Computed values

Within r²SCAN, a Ge dangling bond (backed by two Ge and one O) with added O near the interface of GeO2 on Ge(001) (0.8 Å into the Ge from interface 1) (remark: one site in one model; shallow levels aren't counted; a lower structure may be missing; the passivant also bonds to other atoms; its depth differs with its charge) is found to have a stable charge across the gap of Ge of -1 e.